Calculated properties

HSE06@PBE gives BaMoS4 in I41/a a computed band gap Eg of 2.04 eV.

DFT (PBEsol) predicts that the (100) surface of Pt2Ni3 in #12 (thickness t = 3.7 Å) has a computed band gap Eg of 0.00 eV.